MACE-MPA-0 (machine-learned potential) predicts that GeSiO₄ in P1, triclinic has a relative energy vs. the Cm ordering with 75% heteroatomic pairs of 1.569 meV per atom.